Calculated properties

## unsupported (001) nanosheet comprising 6 cationic layers of antipolar Pbca-ZrO2, Miller indices referred to a 10.1 × 5.3 × 5.1 Å cell, clean surfaces, 2 La substituting for Zr and 1 O vacancy per 53 Å² cell, dopants in the central layers
r2SCAN on r2SCAN+rVV10 geometries results
remark: not checked against measurements; the doped film is only metastable
reaction energy for La doping that consumes hexagonal La2O3 and yields monoclinic ZrO2: 0.374 eV per La
vacuum-level step change abs(ΔE_vac(doped) − ΔE_vac(undoped)): 0.48 eV

## amorphous oxide with a metal composition of In:Ga:Zn = 1:1:2, O atom (bonded to 2 In, 1 Ga and 1 Zn; 3.03 Å from the defect) at an O vacancy holding two H (charge +2; as one H on metal and a hydroxyl; the missing O was bonded to 1 In, 1 Ga and 2 Zn; nearest metals Zn at 2.0 Å, Zn at 2.0 Å, In at 2.2 Å, Ga at 2.4 Å and Zn at 3.4 Å)
HSE06 on r2SCAN geometries results
remark: such values missed their lab check; a learned potential made the glass; the sign means little, as η is near 1
electric quadrupole coupling constant C_Q of the O-17 nucleus: 2.55 MHz

## hydroxylated anatase TiO2(001) (4.7 terminal OH nm⁻²), reaction O-H* + O-Ti(OEt)3* → (O)2Ti(OEt)2* + EtOH (later ligand exchange; following O-H* + Ti(OEt)4 → O-Ti(OEt)3* + EtOH; the grafted Ti is bonded to one O and one OH of the surface), 1.28 nm² surface cell
r2SCAN+rVV10 results
d(H–O) at the TS (bond formed): 1.26 Å
d(O–H) at the TS (bond cleaved): 1.15 Å
transition-state interatomic distance of the Ti–O bond broken in the reaction, smaller of two values: 2.08 Å
TS bond length of the longer of the two Ti–O bonds that are cleaved: 3.70 Å
lower bound on the imaginary frequency of the transition state: 536 cm-1

## Al substituting for Si near the Si3N4/Al0.25Ga0.75N interfaces on both polar faces, 2.6 Å inside a-Si3N4, from interface 1, the metal face (0001) of Al0.25Ga0.75N against Si3N4, at a 4-fold N-coordinated site
HSE06 results
remark: one site in one model; the defect moves or rebonds away from this site
total spin magnetisation in charge state +2: 1 μ_B
closest-neighbor bond length of the Al atom, to H, charge state +2: 1.688 Å
intrinsic atomic orbital (IAO) partial charge of Al in charge state +2: 0.99 e
Hirshfeld spin on the main spin-bearing atom, N, q = +2: 0.46 μ_B

## Hf-O bond scission by aqueous HF2⁻ in Hf(OH)3-OSi(OH)3 (a model cluster for Hf silicate), with 3 extra explicit water molecules and 1 M etchant, route where the new group first attaches to the metal
r2SCAN-D4/SMD//B3LYP-D4 results
remark: this method missed its lab check; includes the metal's uptake of water; the metal may hold too few waters; forms with a further bridge, which can be much lower, were left out
Gibbs energy at 25 °C of the second transition state, where the hafnium–fluorine bond forms, referenced to infinitely separated reactants: -66.9 kJ/mol

## bare hexagonal La2O3(0001), band of the symmetric Si-C stretch of CH3 bonded to Si (one mode per cell) at the reacting site after the step SiMe3(NMe2) → SiMe3* + NMe2*, 1.2 nm² cell
PBEsol results
remark: the product may have lower forms
d_avg of the bonds involved in the stretching mode: 1.877 Å

## amorphous In-Zn-O with In:Zn = 5:1, O atom (bonded to 4 In at 2.22 to 2.62 Å), quenched sample no. 7, free of defects
r²SCAN results
remark: such values missed their lab check; a learned potential made the glass; the sign means little, as η is near 1
electric quadrupole coupling constant C_Q of the O-17 nucleus: -1.65 MHz
η (EFG): 0.99

## amorphous Ga-Zn-O with Ga:Zn = 1:1, H on metal at an O vacancy holding one H (charge +1)
r²SCAN results
remark: such values missed their lab check, which had only other elements; a learned potential made the glass; some sites include a lasting rearrangement of the glass
average absolute value of C_Q(²H) across 24 sites: 0.071 MHz
²H C_Q magnitude (min. of 24 sites): 0.047 MHz
maximum magnitude of the ²H quadrupolar coupling constant C_Q over 24 sites: 0.106 MHz
standard deviation (1σ) of the magnitude of the ²H quadrupolar coupling constant C_Q over 24 sites: 0.014 MHz
²H NQCC magnitude abs(C_Q), averaged over the 11 sites where it is bonded to 1 Ga and 1 Zn: 0.073 MHz
size of the quadrupole coupling C_Q of ²H, mean over the 6 sites where it's bonded to 2 Zn: 0.074 MHz

## amorphous oxide with a metal composition of In:Ga:Zn = 1:3:6, O atom (neighbours Ga at 1.82 Å (which has 4 O), Zn at 1.91 Å (4 O), In at 2.08 Å (4 O); 3.29 Å from the defect) at an O vacancy holding two H (charge 0; as two H on metals; the missing O was bonded to 4 Zn; nearest metals Zn at 1.8 Å, Zn at 2.1 Å, Zn at 2.4 Å, Zn at 2.8 Å and Ga at 3.4 Å)
LAK ΔSCF on r2SCAN geometries results
remark: not checked against measurements; a learned potential made the glass
O 1s chemical shift in binding energy, referenced to the average of all O sites in the defect-free film: 0.48 eV

## bilayer of WSSe (Se-W-S from the bottom) over WSSe (S-W-Se from the bottom) along the sliding path from AbA BcB to AbA CaC, in-plane lattice strained -2% along both axes, site letters run upward, cations lowercase and anions uppercase
optB86b-vdW results
remark: not checked against measurements; sensitive to the choice of valence shells
interlayer binding energy E_b: 24.97 meV/Å²
barrier to relative in-plane translation of the layers: 12.65 meV per unit cell
sliding energy barrier per unit area: 1.457 meV/Å²
maximum interfacial shear stress between the sliding layers: 402 MPa

## monoclinic HfO2 (P21/c), C on O's site next to S on O's site, charge +1, spin 1/2, on the O site with 3 Hf at a mean 2.08 Å and the O site with 3 Hf at a mean 2.08 Å, about C1 symmetry, nucleus: O with 3 Hf at 2.04 to 2.16 Å, 3.93 Å from the atom with the most spin
HSE06 results
p-orbital spin population in the atom's PAW sphere: 0.016 electrons

## Ge(001) surface with a 2×1 surface unit cell and Cl termination, reaction GeH4(g) + Cl* → GeH3* + HCl(g) (exchange with a surface group; the two bonds swap partners) at a surface Sn atom next to Ge, 2.56 nm² surface cell
RPBE//r2SCAN+rVV10 results
remark: not checked against measurements
E_a (relative to the adsorbed state): 1.74 eV
apparent activation energy (TS relative to the separated reactants): 2.07 eV
E_a,rev (from adsorbed products): 1.33 eV
ΔE‡_overall, largest rise from any state to a subsequent one, desorption step included: 2.07 eV